[MS2] 2H-Si₀.₅Ge₀.₅ (remark: doubtful: it includes the strain energy of another functional's geometry): energy relative to the Cm structure = 31.32 meV/atom
[PBE] orthorhombic CoNi₂B₃ [Amm2]: lattice constant a = 8.964 Å, lattice constant b = 2.931 Å, lattice constant c = 7.296 Å, density = 7.234 g/cm³, mean distance to the nearest neighbour = 1.942 Å
[SevenNet-0 (machine-learned potential)] monoclinic WSiC₂ [Cm]: volume = 11 Å³/atom
[HSE06@PBE] SnSiO4 [C2221], +1.6% uniaxial strain along [100]: calculated smallest direct gap = 4.722 eV